Calculated properties

a lone Al ad-atom directly on TaC(100), with no layer in between was studied in r2SCAN+rVV10, where its nearest-neighbour distance to C at the preferred adsorption site equals 1.99 Å, its zad − z_top(clean) at the lowest-energy site equals 1.89 Å, its Bader charge at the lowest-energy site equals 0.62 e and its adatom local spin magnetic moment, magnitude, by Hirshfeld analysis at the energetically most favourable site equals 0.00 Bohr magnetons.